- low quartz (silicon dioxide), interstitial H atom (H_i), charge 0, spin 1/2, about C2 symmetry, nucleus: Si with 4 O at 1.61 to 1.62 Å, 2.47 Å from the atom with the most spin, mean of 2 alike: HSE06 (remark: this charge is never the stable one) net spin within the atom's Voronoi cell -0.001 electrons, atomic s spin population ρs (PAW sphere) -0.001 electrons, spin-up minus spin-down p occupation in the atom's PAW sphere -0.002 electrons, d-orbital spin population in the atom's PAW sphere -0.001 electrons
- diamond cubic Si [Fd-3m], interstitial vanadium (V, which isn't a vacancy), charge 0, spin 5/2, about Td symmetry, nucleus: Si with 4 Si at 2.36 Å, 6.09 Å from the atom with the most spin, mean of 24 alike: PBEsol on HSE06 geometries (remark: the ground state is unsure) net spin within the atom's Voronoi cell 0.013 electrons
- monoclinic hafnium dioxide [P21/c], Sn atom occupying a Hf lattice site (Sn_Hf), charge -1, spin 1/2, about C1 symmetry, nucleus: Sn with 6 O at 2.06 to 2.37 Å, part of the defect and with the most spin: HSE06 (remark: this charge is never the stable one) net spin within the atom's Voronoi cell 0.413 electrons, atomic s spin population ρs (PAW sphere) 0.531 electrons, spin-up minus spin-down p occupation in the atom's PAW sphere 0.044 electrons, d-orbital spin population in the atom's PAW sphere -0.003 electrons, f-electron spin density integrated over the atomic PAW sphere 0.002 electrons
- 4H-carborundum [P63mc], F–O complex (F_C–O_i), 4H polytype, charge 0, spin 1/2, on the quasi-cubic site of C, about Cs symmetry, nucleus: Si with 4 C at 1.88 to 1.89 Å, 2.91 Å from the atom with the most spin, mean of 2 alike: DD-PBE0 on HSE06 geometries (remark: probably depends on the cell's size) net spin within the atom's Voronoi cell 0.003 electrons
- β-trisilicon tetranitride, Ga atom occupying a Si lattice site (Ga_Si), charge 0, spin 1/2, about Cs symmetry, nucleus: Si with 4 N at 1.68 to 1.76 Å, 3.48 Å from the atom with the most spin, mean of 2 alike: PBEsol on HSE06 geometries net spin within the atom's Voronoi cell 0.001 electrons
- baddeleyite (zirconium oxide), Ti atom occupying a Zr lattice site (Ti_Zr), charge +1, spin 1/2, about C1 symmetry, nucleus: Zr with 7 O at 2.04 to 2.26 Å, 2.26 Å from the atom with the most spin: DD-PBE0 on HSE06 geometries (remark: a lower, rearranged state exists) net spin within the atom's Voronoi cell -0.011 electrons
- zinc-blende Si0.5Ge0.5, P–vacancy complex (P_Ge–Va_Si), an ordered alloy, charge -1, spin 1, about C3v symmetry, nucleus: P with 3 Si at 2.30 Å, part of the defect, 3.72 Å from the atom with the most spin: PBEsol on HSE06 geometries (remark: the ground state is unsure) net spin within the atom's Voronoi cell 0.014 electrons